## t-HfO₂ (101) slab in vacuum (P42/nmc, 6 cation layers), indexed on a 3.6 × 3.6 × 5.2 Å cell, 1×2 cell, bare, doped with 2 Y for Hf and 1 O vacancy per 89 Å² cell, dopants in the second cation layer
one-shot HSE06 on r2SCAN+rVV10 orbitals and geometries results
remark: the same calculation in r2SCAN+rVV10 missed its lab check; the doped film is only metastable; the doped film is only metastable with the dopants in the middle
yttrium segregation energy with respect to the slab center (negative values favor segregation): -0.530 eV per Y